First-principles data

* Ni0.48Mo0.22Si0.21P0.09 metallic glass: r2SCAN (remark: a learned potential made the glass) tensile modulus 153.299 GPa
* amorphous Mg61Ta32Ni7: r2SCAN (remark: a learned potential made the glass) tensile modulus 57.192 GPa
* Zr0.71Mo0.19Si0.1 metallic glass: r2SCAN (remark: a learned potential made the glass) tensile modulus 76.277 GPa
* W0.75Hf0.11Ni0.08Si0.06 metallic glass: r2SCAN (remark: a learned potential made the glass) tensile modulus 176.830 GPa